[HISS] fluorine substituting for oxygen in amorphous indium zinc oxide with In:Zn = 5:1, at an O site originally bonded to In at 2.04 Å, In at 2.11 Å, In at 2.15 Å (remark: a learned potential made the glass; not checked against measurements; one site in one model): Fermi level, counted upwards from the conduction band minimum, at which the ion takes two electrons and parts into a neutral O vacancy and a distant ion (charge +1) = 0.57 eV
[r2SCAN molecular dynamics] initially bare Ge(100), with buckled dimers (p(2×2)), then modified (added O: 1.6 per nm²), recoil ejection of O from the surface, kick along the outward normal to the O atom, which has 2 O-Ge bonds to the surface and lies 0.10 Å below the highest atom, 1.28 nm² cell at 0 K, one trajectory after a recoil of 7.325 eV: magnetisation integrated within the O's atomic spheres at t = 5.93 fs = 0.00 μ_B, magnetisation integrated within the O's atomic spheres at t = 13.09 fs = 0.00 μ_B, magnetisation integrated within the O's atomic spheres at t = 22.77 fs = 1.20 μ_B, magnetisation integrated within the O's atomic spheres at t = 34.34 fs = 1.31 μ_B, magnetisation integrated within the O's atomic spheres at t = 47.28 fs = 1.37 μ_B, magnetisation integrated within the O's atomic spheres at t = 63.71 fs = 1.41 μ_B
[HSE06] AlN, substitutional antimony impurity at the nitrogen site (Sb_N), net spin 1 μB at charge +1 and 0 μB at charge 0 (remark: the carrier changes its orbital on the way; such barriers missed their lab check, and real ones can be far lower): Marcus activation energy for hole capture by the defect in charge state 0 = 0.51 eV
[r2SCAN with HSE06 band edges] GaP, substitutional potassium impurity at the gallium site (K_Ga) (remark: such peaks were too low in GaN): luminescence peak if a centre of charge -2 captures a hole radiatively = 0.95 eV
[HSE06] O vacancy with added 2 F near the interface of SiO2 on the polar faces of 4H-SiC, 3.1 Å into the amorphous SiO2 from interface 1, the Si face, (0001), of 4H-SiC against SiO2 (remark: one site in one model; its depth differs with its charge; not checked against measurements): reaction energy of defect passivation against molecular F₂, with the Fermi level half the band gap above the 4H-SiC valence band edge (positive if endothermic, negative if exothermic) = -9.62 eV, passivation reaction energy (negative if exothermic) from 2 HF, releasing H2 (Fermi level at mid-gap of 4H-SiC) = -3.81 eV
[r2SCAN on HSE06 geometries] 4H-SiC in P63mc, P on Si's site next to interstitial F, 4H polytype, charge +1, spin 1/2, on the quasi-cubic site of Si, about C1 symmetry (remark: this charge is never the stable one): total spin population on the C atoms = 0.84 electrons, total spin population on the F atoms = 0.09 electrons, total spin population on the P atoms = 0.01 electrons, total spin population on the Si atoms = 0.06 electrons
[r2SCAN+rVV10//rev-vdW-DF2] FeRu₂(CO)₁₂(s), molecular crystal, space group Aea2, 4 formula units per primitive cell (remark: the same calculation in rev-vdW-DF2 missed its lab check on differences between like compounds): Δ_subH at 298 K = 118.1 kJ mol⁻¹
[optB88-vdW//rev-vdW-DF2] the reaction H2O* → OH* + H* on Mo(110) precovered with 6.2 I per nm², 1.12 nm² cell (remark: the same calculation in rev-vdW-DF2 missed its lab check on clean surfaces' barriers; any barrier to entering the layer is left out): transition-state energy referenced to the vapour-phase reactant = 0.14 eV
[HSE06] anatase TiO2 in I41/amd, Ni on Ti's site, charge -2, spin 1, about D2d symmetry, nucleus: Ti with 6 O at 1.86 to 2.03 Å, 2.99 Å from the atom with the most spin, mean of 4 alike: net spin within the atom's Voronoi cell = 0.001 electrons, d-projected spin magnetization within the atom's PAW sphere = 0.001 electrons
[HSE06-D3(BJ)//r2SCAN+rVV10] (101)-oriented alpha-cristobalite SiO₂ with a silanol number of 4.9 OH/nm2 (all single silanols), reaction O-H* + SiH3Me → O-SiH2Me* + H2 (first ligand exchange), 1.63 nm² cell: E_LUMO of the reacted slab vs. vacuum (any gas-phase product removed) = -1.16 eV
[r2SCAN+rVV10] SiF4 adsorbed on bare GaAs(110), coverage 0.74 per nm², intact: E_def(surface) = 0.01 eV, E(adsorbate in adsorbed geometry) − E(relaxed free adsorbate) = 0.01 eV, interaction energy between the distorted adsorbate and distorted surface = -0.41 eV, adsorption energy contribution from nonlocal vdW correlation = -0.20 eV, zero-point energy change upon adsorption (ΔZPE) = 0.01 eV, highest harmonic vibrational frequency of the adsorbate = 1026 1/cm
[CCSD(T)//ωB97X-D3(BJ)] gaseous Fe(CO)(NO)2, name: carbonyldinitrosyliron (remark: not checked against measurements): vertical ionisation energy (VIE) = 7.76 eV, IE_ad = 7.44 eV, vertical electron affinity = 1.35 eV, electron affinity E(optimized neutral) − E(optimized anion) = 1.66 eV, vertical detachment energy of the anion = 1.67 eV
[rev-vdW-DF2 with HSE06 band edges] monoclinic BiSbTe₃ in P2/m, No. 10, fluorine in an interstitial position (Fᵢ), an ordered alloy, with the pure elements as reservoirs (remark: an unsure finite-size correction; a lower state may be missing; not checked against measurements): defect formation energy at mid-gap = -2.29 eV, thermodynamically stable charge state at EF = E_VBM + Eg/2 = -1 e
[r2SCAN+rVV10] zinc blende ZnO with Na on 16.7% of the cation sites and In on 16.7% of the cation sites, stress-free, one quasi-random Zn32Na8In8O48 cell: effective coordination number of Zn = 3.9, mean Zn bond length = 1.967 Å, effective coordination number of In = 4.0, mean In bond length = 2.064 Å, effective coordination number of Na = 4.0, mean Na bond length = 2.214 Å
[r2SCAN] diffusion of the interstitial H along the coincidence interface of Si-terminated CoSi2(111) with Ta-terminated WC-type TaN(0001), matched at 7:12 surface cells, rotated by 10.9°, TaN strained by -2.2% and -2.2% (remark: this method missed its lab check; an idealized interface): defect formation energy at the boundary minus that of the same defect in bulk CoSi₂ = -1.26 eV
[ωB97M-V//ωB97X-D3(BJ)] gas-phase ion-pair formation e⁻ + La(OH)(OEt)2 → La(OH)(OEt)⁺ + OEt⁻ + e⁻ (remark: not checked against measurements): thermochemical threshold Eth(0 K) = 7.86 eV
[HSE06] interstitial H near the interface of SiO2 on GaN(1-100), 0.1 Å into the amorphous SiO2 from interface 1, bonded to 1 O at charge +1, bonded to 1 Si at charge -1 (remark: one site in one model; its depth differs with its charge; this method missed its lab check): defect transition level (+1/-1) above EV of GaN = 2.97 eV, thermodynamic transition level (+1/-1), energy below the conduction band edge of GaN = 0.24 eV, (+1/-1) charge transition level above the VBM of amorphous SiO₂ = 3.86 eV, Ec − E(+1/-1), amorphous SiO₂ = 3.61 eV
[rev-vdW-DF2] RuH₂(PF₃)₄ adsorbed on the Ru(0001) surface precovered with 5.7 × 10^14 NH/cm², 1.59 nm² cell (remark: an adsorbed state may be short-lived; only a state on top of the layer, and a chemisorbed one may have been missed; it may split as it lands): net Bader charge of the adsorbate = -0.11 e, work function change upon adsorption, ΔΦ = 0.16 eV, highest harmonic wavenumber of the adsorbate = 1904 1/cm
[rev-vdW-DF2 with HSE06 band edges] stibnite Sb₂S₃, zinc in an interstitial position (Znᵢ), with the pure elements as reservoirs (remark: a lower state may be missing; not checked against measurements): defect formation energy at mid-gap = -0.41 eV, thermodynamically stable charge state at EF = E_VBM + Eg/2 = 2 e
[RPBE//rev-vdW-DF2] CH₃CC(a) → CH₂CC(a) + H(a) on Ti₅Si₃(0001)-Si/Ti (remark: the program warned about an electronic state): energy barrier for the surface reaction from the adsorbed initial state = 1.62 eV
[r2SCAN] amorphous indium gallium zinc oxide with an atomic ratio of In:Ga:Zn = 3:1:2, O atom (bonded to 2 Ga and 1 Zn; 3.07 Å from the defect) at an O vacancy holding two H (charge 0; as two H on metals; the missing O was bonded to 2 In, 1 Ga and 1 Zn; nearest metals In at 2.0 Å, In at 2.2 Å, Ga at 2.3 Å, Zn at 2.8 Å and Ga at 3.3 Å) (remark: such values missed their lab check; a learned potential made the glass; includes a lasting rearrangement of the glass): ¹⁷O NMR quadrupolar coupling parameter C_Q = 5.66 MHz, EFG asymmetry parameter η = 0.80
[rev-vdW-DF2] Rh_4/m-WO₃(001) (clean surface), lowest form found, unreacted with the surface (remark: the same calculation in r2SCAN+rVV10 missed its lab check; an atom lies within the surface): detachment energy of one atom to an isolated adatom = 1.31 eV
[LAK on r2SCAN geometries] amorphous In-Zn oxide (In:Zn = 1:3), O atom (bonded to 2 In and 3 Zn; 3.71 Å from the defect) at an O vacancy (charge +2; the missing O was bonded to 1 In and 3 Zn; nearest metals Zn at 2.2 Å, Zn at 2.4 Å, Zn at 2.4 Å, In at 2.6 Å and Zn at 3.1 Å) (remark: such values missed their lab check; a learned potential made the glass): ¹⁷O NMR quadrupolar coupling parameter C_Q = -1.31 MHz
[r2SCAN ΔSCF on r2SCAN+rVV10 geometries] hydroxylated wurtzite ZnO(0001), with 5.6 bridging OH per nm², surface Zn atom (bonded to 4 O; 1.3 Å below the adsorbate-free surface's top heavy atom; one of 3 alike) beside intact adsorbed Hf(NMe2)4, coverage 0.92 per nm² (remark: its lab check passed, but had no case like this; the slab has an unscreened polarization field; a bond of the surface opens; less sure, as electrons probably drifted into a level that the hole pulls down): final-state relaxation term in BE(Zn 2p3/2) − BE(substrate Zn 2p3/2) = 0.18 eV